{"formula": "B20 chromium monosilicide", "case": "+3% biaxial strain in the (111) plane, other dimensions held", "xc": "LAK", "remark": "doubtful: the average over energy may be far from the value at the Fermi level itself, and can even change the other way", "mean density of states in a window of roughly ±0.2 eV centred on EF [states/eV per atom]": 0.967}
{"formula": "Fe1 Ga1 U1", "sg": "P-62m, #189", "case": "+1.6% uniaxial strain along [0001]", "xc": "r²SCAN", "remark": "doubtful", "mean density of states in a window of roughly ±0.2 eV centred on EF [states/eV per atom]": 1.250, "spin polarization P close to the Fermi level [%]": 48.36, "max. atomic spin moment ms [μB]": 2.070}
{"formula": "Cu2 Hf3 Pt1 Zn3", "sg": "P-62m, #189", "xc": "WC", "mean density of states in a window of roughly ±0.2 eV centred on EF [states/eV per atom]": 0.826}
{"formula": "Al3 Cu2 Ni2", "sg": "I4mm, #107", "case": "-1.2% biaxial strain in the (001) plane", "xc": "HSE06", "mean density of states in a window of roughly ±0.2 eV centred on EF [states/eV per atom]": 0.230, "energy relative to the unstrained structure [meV/atom]": 1.361, "half-trace of the in-plane stress tensor (compression negative) [GPa]": -1.816}
{"formula": "Co1 Rh4", "sg": "I4/m, #87", "case": "on the lattice of IrRh4", "xc": "r²SCAN", "mean density of states in a window of roughly ±0.2 eV centred on EF [states/eV per atom]": 1.264, "spin polarization P close to the Fermi level [%]": -2.58, "VRH shear modulus G [GPa]": 101.2, "isotropic Young's modulus in the Voigt–Reuss–Hill (VRH) scheme [GPa]": 258.3, "elastic stiffness coefficient c11 [GPa]": 287.4, "elastic stiffness coefficient c12 [GPa]": 99.68}
{"formula": "Ag3 Cu1 Li1 Zn4", "sg": "Imm2, #44", "case": "+1.5% biaxial strain in the (010) plane", "xc": "HSE06", "mean density of states in a window of roughly ±0.2 eV centred on EF [states/eV per atom]": 0.229, "energy relative to the unstrained structure [meV/atom]": 3.269, "half-trace of the in-plane stress tensor (compression negative) [GPa]": 2.314}
{"formula": "C54 titanium digermanide", "sg": "Fddd, #70", "case": "+3% uniaxial strain along [100], other dimensions held", "xc": "r²SCAN", "mean density of states in a window of roughly ±0.2 eV centred on EF [states/eV per atom]": 0.340, "energy relative to the unstrained structure [meV/atom]": 9.754, "longitudinal stress in uniaxial tension (+) or compression (−) [GPa]": 6.395}
{"formula": "Al1 Ta4 W5", "sg": "P4/mmm, #123", "case": "-2.4% biaxial strain in the (100) plane", "xc": "r2SCAN+SOC", "mean density of states in a window of roughly ±0.2 eV centred on EF [states/eV per atom]": 0.638}
{"formula": "Fe5 Ga1", "sg": "P4/mmm, #123", "xc": "r2SCAN+rVV10", "mean density of states in a window of roughly ±0.2 eV centred on EF [states/eV per atom]": 0.620, "spin polarization P close to the Fermi level [%]": -46.63, "max. atomic spin moment ms [μB]": 2.863}
{"formula": "Pd3 Pt5", "sg": "R-3m, #166", "xc": "r²SCAN", "mean density of states in a window of roughly ±0.2 eV centred on EF [states/eV per atom]": 1.889}
{"formula": "AlYMg2", "sg": "Fm-3m", "xc": "PBEsol", "mean density of states in a window of roughly ±0.2 eV centred on EF [states/eV per atom]": 0.433, "average electron speed at the Fermi level [10⁵ m/s]": 5.720, "VRH shear modulus G [GPa]": 21.85, "isotropic Young's modulus in the Voigt–Reuss–Hill (VRH) scheme [GPa]": 57.33, "elastic stiffness coefficient c11 [GPa]": 62.56, "elastic stiffness coefficient c12 [GPa]": 44.95}
{"formula": "Ba2 Ca1 Nb1 S6", "sg": "C2/m, #12", "xc": "TM", "mean density of states in a window of roughly ±0.2 eV centred on EF [states/eV per atom]": 0.821}
{"formula": "F6 W1 Y1", "sg": "Fm-3m, #225", "case": "-0.5% biaxial strain in the (001) plane", "xc": "PBEsol", "mean density of states in a window of roughly ±0.2 eV centred on EF [states/eV per atom]": 1.569, "energy relative to the unstrained structure [meV/atom]": 0.898, "half-trace of the in-plane stress tensor (compression negative) [GPa]": -1.351}
{"formula": "O1 Si1 Zr3", "sg": "Cmcm, #63", "xc": "r²SCAN", "mean density of states in a window of roughly ±0.2 eV centred on EF [states/eV per atom]": 0.322}
{"formula": "In1 Mg3 Pb2 Pd2 Ru1", "sg": "Amm2, #38", "xc": "r²SCAN", "mean density of states in a window of roughly ±0.2 eV centred on EF [states/eV per atom]": 0.428, "VRH shear modulus G [GPa]": 26.20, "isotropic Young's modulus in the Voigt–Reuss–Hill (VRH) scheme [GPa]": 71.44, "Hill-averaged Poisson ratio": 0.364, "polycrystalline longitudinal sound velocity [km/s]": 3.743, "polycrystalline transverse sound velocity [km/s]": 1.733}
{"formula": "D019 Ti3In", "sg": "P63/mmc, #194", "xc": "WC", "mean density of states in a window of roughly ±0.2 eV centred on EF [states/eV per atom]": 1.017}
{"formula": "BaLaMn2S5", "sg": "P4/mmm", "case": "+0.75% biaxial strain in the (001) plane", "xc": "OFR2", "mean density of states in a window of roughly ±0.2 eV centred on EF [states/eV per atom]": 0.209, "spin polarization P close to the Fermi level [%]": 47.71, "max. atomic spin moment ms [μB]": 3.908}
{"formula": "Ni5 Pd2 Pt2", "sg": "C2/m, #12", "xc": "r²SCAN", "mean density of states in a window of roughly ±0.2 eV centred on EF [states/eV per atom]": 1.236, "spin polarization P close to the Fermi level [%]": -78.47, "max. atomic spin moment ms [μB]": 0.914}
{"formula": "B19 TiPd", "sg": "Pmma, #51", "case": "-1% uniaxial strain along [001]", "xc": "r2SCAN+SOC", "mean density of states in a window of roughly ±0.2 eV centred on EF [states/eV per atom]": 1.076, "average electron speed at the Fermi level [10⁵ m/s]": 3.156}
{"formula": "Ti3Co5", "sg": "Cmmm", "xc": "LDA", "mean density of states in a window of roughly ±0.2 eV centred on EF [states/eV per atom]": 0.713, "max. atomic spin moment ms [μB]": 0.001}
{"formula": "ordered Hf0.5Zr0.5Se3", "sg": "Pm, #6", "case": "on the lattice of HfZrS6", "xc": "r2SCAN+D3(BJ)", "mean density of states in a window of roughly ±0.2 eV centred on EF [states/eV per atom]": 0.169}
{"formula": "Mo4AlRuN2", "sg": "P-6m2", "case": "-1.5% uniaxial strain along [11-20]", "xc": "r²SCAN", "mean density of states in a window of roughly ±0.2 eV centred on EF [states/eV per atom]": 0.597, "energy relative to the unstrained structure [meV/atom]": 1.665, "longitudinal stress in uniaxial tension (+) or compression (−) [GPa]": -3.353}
{"formula": "Si1 Ta1 W1", "sg": "P-62m, #189", "xc": "r²SCAN", "mean density of states in a window of roughly ±0.2 eV centred on EF [states/eV per atom]": 0.302}
{"formula": "Fe1 Nb8", "sg": "I4/mmm, #139", "xc": "PBEsol", "mean density of states in a window of roughly ±0.2 eV centred on EF [states/eV per atom]": 0.935}